Calculated properties

| compound | system | functional | remark | result |
|---|---|---|---|---|
| fluorinated anatase TiO2(101), with 5.2 terminal F and 5.2 bridging F per nm², after adsorbing 3.4 HF per nm² | 1.16 nm² cell | r2SCAN+rVV10 | a rebuilt layer, which a real surface needn't reach | q_H from Bader charge analysis, averaged over added H with 1 O in the first coordination shell 0.67 e; mean length of the H-O bonds formed by added H with O coordination number 1 0.983 angstrom |
| Cl/Pd(111) with 1.3 Cl atoms nm⁻² adsorbed on the originally clean surface | 0.79 nm² cell | r2SCAN+rVV10 | its electronic state is in doubt; r2SCAN+rVV10's magnetism here may be an artefact | mean q_Bader of added Cl (fcc hollow, bonded to 3 Pd) -0.41 e; average Cl-Pd bond length for added Cl at an fcc hollow site bonded to 3 Pd 2.443 angstrom |
| reconstructed fluorinated monoclinic HfO2(-111) surface bearing F, after adsorption of 1.5 HF/nm² | 1.31 nm² cell | r2SCAN+rVV10 | a rebuilt layer, which a real surface needn't reach | q_F from Bader charge analysis, averaged over added F with 2 Hf in the first coordination shell -0.76 e; mean length of the F-Hf bonds formed by added F with Hf coordination number 2 2.062 angstrom |
| initially bare m-WO3(001) after adsorption of 3.7 HCl/nm² | 1.08 nm² cell | r2SCAN+rVV10 | - | q_H from Bader charge analysis, averaged over added H with 1 O in the first coordination shell 0.64 e; mean length of the H-O bonds formed by added H with O coordination number 1 1.004 angstrom |
| restructured a-SiO2 with OH groups after adsorption of 0.7 HCl molecules per nm² | 1.45 nm² cell | r2SCAN+rVV10 | a rebuilt layer, which a real surface needn't reach; one patch of a glass that a learned potential made | q_Cl from Bader charge analysis, averaged over added Cl with 1 Si in the first coordination shell -0.80 e; mean length of the Cl-Si bonds formed by added Cl with Si coordination number 1 2.044 angstrom |
| S/Mo(211) with 2.1 S atoms nm⁻² adsorbed on the originally clean surface | 0.97 nm² cell | r2SCAN+rVV10 | r2SCAN+rVV10's magnetism here may be an artefact | q_S from Bader charge analysis, averaged over added S with 4 Mo in the first coordination shell -0.98 e; mean length of the S-Mo bonds formed by added S with Mo coordination number 4 2.526 angstrom |
| initially bare Au(111), after adsorbing 1.1 O per nm² | 0.87 nm² cell | r2SCAN+rVV10 | - | mean q_Bader of added O (fcc hollow, bonded to 3 Au) -0.82 e; average O-Au bond length for added O at an fcc hollow site bonded to 3 Au 2.119 angstrom |
| reconstructed hydroxylated tetragonal SrTiO3(001) with SrO termination, μ2-OH bridging two Sr plus lattice OH, after adsorption of 0.8 HF/nm² | 1.21 nm² cell | r2SCAN+rVV10 | a rebuilt layer, which a real surface needn't reach | q_F from Bader charge analysis, averaged over added F with 2 Sr in the first coordination shell -0.85 e; mean length of the F-Sr bonds formed by added F with Sr coordination number 2 2.454 angstrom |
| Ge(100)-(2×1), with one H on each dimer atom, after replacing 1.6 H per nm² by Cl | 1.28 nm² cell | r2SCAN+rVV10 | - | q_Cl from Bader charge analysis, averaged over added Cl with 1 Ge in the first coordination shell -0.57 e; mean length of the Cl-Ge bonds formed by added Cl with Ge coordination number 1 2.189 angstrom |
| F-substituted rutile SnO2(110) (initially bare, 4.7 O/nm² replaced, 2 F per O) | 1.29 nm² cell | r2SCAN+rVV10 | sensitive to the slab's thickness | q_F from Bader charge analysis, averaged over added F with 1 Sn in the first coordination shell -0.70 e; mean length of the F-Sn bonds formed by added F with Sn coordination number 1 1.901 angstrom |
| hydroxylated monoclinic ZrO2(001), with 7.5 bridging OH per nm², after replacing 5.6 OH per nm² by Br | 1.07 nm² cell | r2SCAN+rVV10 | - | q_Br from Bader charge analysis, averaged over added Br with 2 Zr in the first coordination shell -0.64 e; mean length of the Br-Zr bonds formed by added Br with Zr coordination number 2 2.777 angstrom |
| initially adsorbate-free bixbyite Y2O3(111) with 6.2 O per nm² swapped for S | 1.94 nm² cell | r2SCAN+rVV10 | a rebuilt layer, which a real surface needn't reach | q_S from Bader charge analysis, averaged over added S with 3 Y in the first coordination shell -1.34 e; mean length of the S-Y bonds formed by added S with Y coordination number 3 2.672 angstrom |